According to LDA, NaCl-type AlN with 8.33% Be and 8.33% Ge substitution on the cation sublattice (no applied stress, one SQS realization with cell contents Al40Be4Ge4N48) (remark: not checked against measurements) has a unit-cell dimension a of 4.010 Å.

According to LDA, zinc and hafnium co-doped GaN, hexagonal BN-like polymorph with planarity enforced, 16.7% and 16.7% of cation sites respectively (+2% biaxial strain relative to the wurtzite phase's (0001) plane, one Ga32Zn8Hf8N48 SQS cell) (remark: not checked against measurements) has a unit-cell dimension a of 3.294 Å and a lattice constant c of 4.782 Å.

According to HSE06, polar orthorhombic Hf0.5Zr0.5O2 (space group Pca2_1) with 6.25% of the cations replaced by Mg and 12.5% by Nb (no applied stress, one SQS realization with cell contents Hf13Zr13Nb4Mg2O64) (remark: not checked against measurements) has a unit-cell dimension a of 5.251 Å, a cell parameter b of 5.013 Å and a lattice constant c of 5.053 Å.

According to LDA, Sr-doped layered hexagonal Zn0.67Mg0.33O (16.7% of cation sites, layers held flat) (no applied stress, one SQS realization with cell contents Zn24Mg16Sr8O48) (remark: not checked against measurements) has a unit-cell dimension a of 3.529 Å and a lattice constant c of 4.457 Å.

At the LDA level, polar orthorhombic Hf0.5Zr0.5O2 (space group 29) with cation-site Ba at 6.25% and compensating O vacancies on 3.12% of the O sublattice ((111) film, in-plane biaxial strain 0%, a single quasi-random Hf15Zr15Ba2O62 configuration) (remark: not checked against measurements) shows a unit-cell dimension a of 5.240 Å, a cell parameter b of 4.991 Å and a lattice constant c of 5.066 Å.

At the PBEsol level, wurtzite-type ZnO containing Ce at 2.08% of cation sites and charge-balancing cation vacancies at 2.08% of cation sites (no applied stress, one SQS realization with cell contents Zn46CeO48) (remark: not checked against measurements) shows a unit-cell dimension a of 3.225 Å and a lattice constant c of 5.236 Å.

According to r2SCAN, wurtzite GaN with Mg on 8.33% of the cation sites and Si on 8.33% of the cation sites ((0001) film at +2% biaxial strain, one quasi-random Ga40Mg4Si4N48 cell) (remark: not checked against measurements) has a unit-cell dimension a of 3.240 Å and a lattice constant c of 5.117 Å.

At the r2SCAN+rVV10 level, lithium and boron co-doped ZnO, hexagonal BN-like polymorph with planarity enforced, 4.17% and 4.17% of cation sites respectively (no applied stress, one SQS realization with cell contents Zn44Li2B2O48) (remark: not checked against measurements) shows a unit-cell dimension a of 3.352 Å and a lattice constant c of 4.537 Å.

According to r2SCAN, Y-doped layered hexagonal AlN (33.3% of cation sites, layers held flat) (-1% biaxial strain relative to the wurtzite phase's (0001) plane, one Al32Y16N48 SQS cell) (remark: not checked against measurements) has a unit-cell dimension a of 3.317 Å and a lattice constant c of 5.088 Å.

According to r2SCAN+rVV10, lithium and hafnium co-doped GaN, hexagonal BN-like polymorph with planarity enforced, 4.17% and 8.33% of cation sites respectively (no applied stress, one SQS realization with cell contents Ga42Hf4Li2N48) (remark: not checked against measurements) has a unit-cell dimension a of 3.344 Å and a lattice constant c of 4.669 Å.

According to LDA, ZB Al0.67Sc0.33N:Hf,C (8.33% of cations replaced by Hf, 8.33% of anions by C) (no applied stress, one SQS realization with cell contents Al28Sc16Hf4C4N44) (remark: not checked against measurements) has a unit-cell dimension a of 4.554 Å.

At the r2SCAN+rVV10 level, magnesium and molybdenum co-doped AlN, hexagonal BN-like polymorph with planarity enforced, 6.25% and 2.08% of cation sites respectively (no applied stress, one SQS realization with cell contents Al44Mg3MoN48) (remark: not checked against measurements) shows a unit-cell dimension a of 3.309 Å and a lattice constant c of 4.160 Å.

According to LDA, polar orthorhombic HfO2 (space group Pca2_1) with 3.12% of the cations replaced by Mg and 6.25% by Nb (no applied stress, one SQS realization with cell contents Hf29Nb2MgO64) (remark: not checked against measurements) has a unit-cell dimension a of 5.175 Å, a cell parameter b of 4.964 Å and a lattice constant c of 4.989 Å.

At the LDA level, magnesium and titanium co-doped AlN, hexagonal BN-like polymorph with planarity enforced, 16.7% and 16.7% of cation sites respectively (+1% biaxial strain relative to the wurtzite phase's (0001) plane, one Al32Mg8Ti8N48 SQS cell) (remark: not checked against measurements) shows a unit-cell dimension a of 3.200 Å and a lattice constant c of 4.307 Å.

At the r2SCAN+rVV10 level, zinc blende AlN co-doped with 8.33% Li and 8.33% P on the cation sites (no applied stress, one SQS realization with cell contents Al40Li4P4N48) (remark: not checked against measurements) shows a unit-cell dimension a of 4.348 Å.

According to r2SCAN, ZrN in Fm-3m (under a constant hydrostatic pressure of 8 GPa) has a length of lattice vector a of 4.542 Å. Measurements on ZrN (cubic, Fm-3m) at ambient pressure find a = 4.56 Å (298 K).

According to r2SCAN+rVV10, TiO2:B (anatase, 3 B_Ti and 1 B_int in 16 formula units) (most favorable arrangement found, P1 symmetry, no external stress, a ≤ b in the ideal anatase frame) (remark: not checked against measurements) has a length of lattice vector a of 3.801 Å, a unit-cell edge length b of 3.817 Å, a lattice parameter c of 9.288 Å, a volume per formula unit of 33.66 Å3 and a maximum deviation from 90° of the angles between lattice vectors of 1.6 deg.

According to LDA, magnesium and hafnium co-doped AlN, hexagonal BN-like polymorph with planarity enforced, 8.33% and 8.33% of cation sites respectively (+1% biaxial strain relative to the wurtzite phase's (0001) plane, one Al40Mg4Hf4N48 SQS cell) (remark: not checked against measurements) has a unit-cell dimension a of 3.186 Å and a lattice constant c of 4.368 Å.

At the LDA level, NaCl-type AlN with 16.7% Zn and 16.7% Ge substitution on the cation sublattice (no applied stress, one SQS realization with cell contents Al32Zn8Ge8N48) (remark: not checked against measurements) shows a unit-cell dimension a of 4.079 Å.

At the r2SCAN+rVV10 level, Al-doped zinc-blende Zn0.67Mg0.33O (4.17% of cation sites) with 2.08% compensating cation vacancies (no applied stress, one SQS realization with cell contents Zn29Mg16Al2O48) (remark: not checked against measurements) shows a unit-cell dimension a of 4.534 Å.

At the PBEsol level, wurtzite ZnO with 8.33% Cd on the cation sublattice ((0001) film, in-plane biaxial strain -2%, a single quasi-random Zn44Cd4O48 configuration) (remark: not checked against measurements) shows a unit-cell dimension a of 3.194 Å and a lattice constant c of 5.360 Å.